Computed values

r²SCAN run on MgZr2 [R-3m] finished: reflectance (λ = 450 nm) = 62 %, reflectance (λ = 550 nm) = 58 %, reflectance (λ = 633 nm) = 61 %, reflectance (λ = 650 nm) = 62 %
r2SCAN+rVV10 run on Br3I3K8O [R-3m] finished: electron band mass = 0.48 m₀
r²SCAN run on HNaO [Pbcm] finished: first-order pressure coefficient of the electronic gap = 92.5 meV/GPa, calculated volume deformation potential of the band gap aV = -4.01 eV, calculated volume deformation potential of the minimum direct band gap = -4.01 eV, hydrostatic bulk modulus = 43.3 GPa
r2SCAN+rVV10 run on C20H16N2O2 [P-1] finished: density of states effective mass for electrons = 4.3 m₀, conduction band effective density of states Nc at room temperature = 2.2e+20 cm⁻³, energy offset of the second conduction band from the first = 1.18 eV, effective mass of holes = 2.4 m₀, effective hole mass for density of states calculations = 4.2 m₀, valence-band effective DOS at room temperature = 2.1e+20 cm⁻³